Calculated properties

| Compound | Symmetry | System | Method | Remark | Result |
|---|---|---|---|---|---|
| δ′-NbN (10-10) | - | 5.2 Å thin film | PBEsol | - | N(E) within ~0.2 eV of EF 0.803 states/eV per atom |
| NbCo6Ge6 | P6/mmm | (10-11) surface, 3.7 Å film | PBE | - | N(E) within ~0.2 eV of EF 0.900 states/eV per atom |
| CuPt-type Ga2AsSb | - | - | RPBE | doubtful | N(E) within ~0.2 eV of EF 0.019 states/eV per atom |
| rhombohedral MnCu | R-3m | - | PBE | not the ground state | N(E) within ~0.2 eV of EF 1.038 states/eV per atom; average electron speed at the Fermi level 3.265 10⁵ m/s; spin polarization around the Fermi energy -31.80 %; largest on-site spin moment 2.577 μB |
| PtPdSi | I-4m2 | - | PBEsol | - | N(E) within ~0.2 eV of EF 0.443 states/eV per atom; average electron speed at the Fermi level 6.600 10⁵ m/s |
| orthorhombic PtNiGeSi (100) | Pmn21 | 5.4 Å thin film | PBE | - | N(E) within ~0.2 eV of EF 0.563 states/eV per atom |
| 1T-CrTe2 | P-3m1 | - | LDA | - | N(E) within ~0.2 eV of EF 0.541 states/eV per atom; average electron speed at the Fermi level 4.798 10⁵ m/s; spin polarization around the Fermi energy 54.74 %; largest on-site spin moment 2.566 μB |
| orthorhombic Ga (010) | Cmce | 3.9 Å thin film | PBE | doubtful | N(E) within ~0.2 eV of EF 0.368 states/eV per atom |
| brezinaite (Cr3S4) | - | (001) surface plane, 16.2 Å thin film | PW91 | - | N(E) within ~0.2 eV of EF 0.325 states/eV per atom; spin polarization around the Fermi energy 53.61 %; largest on-site spin moment 3.480 μB |
| D019 MoCo3 (0001) | P63/mmc | 8.2 Å thin film | r2SCAN | doubtful | N(E) within ~0.2 eV of EF 0.957 states/eV per atom; spin polarization around the Fermi energy -24.21 %; largest on-site spin moment 1.215 μB |
| ScTaGe4 | F222 | (110) surface, 6.6 Å film | WC | - | N(E) within ~0.2 eV of EF 0.440 states/eV per atom |
| cubic BeFeNiSi | F-43m | - | PBE | - | N(E) within ~0.2 eV of EF 0.493 states/eV per atom; average electron speed at the Fermi level 2.912 10⁵ m/s |